Calculated properties

| crystal | case | theory | remark | result |
|---|---|---|---|---|
| AlN | substitutional carbon on the aluminum site, net spin 1 μB at charge -2 and 0 μB at charge -3, in a metastable form at charge -2 | r2SCAN meta-GGA | one charge is never the lowest (negative U); such barriers missed their lab check, and real ones can be far lower | classical capture barrier from the configuration-coordinate curves (electron capture at charge -2) 0.01 eV; Marcus capture barrier (electron capture at charge -2) 0.01 eV |
| CH3Cl(a) → CH3(a) + Cl(a) on HfN(100)-Hf/N | - | harmonic transition-state theory on RPBE//rev-vdW-DF2 | - | log10 of the forward rate constant in s⁻¹ (200 °C) 12.1; log10 of the forward rate constant in s⁻¹ (300 °C) 12.2; log10 of the forward rate constant in s⁻¹ (400 °C) 12.4; log10 of the backward rate constant in s⁻¹ (300 °C, per site at unit coverages) -15.1; log10 of the reaction probability per collision from the gas (300 °C) -3.1 |